Simulation summary

CrLaF6(001) surface (space group Fm-3m, no. 225), 8.4 Å film
functional: PBEsol
largest spin moment on one atom: 2.364 μB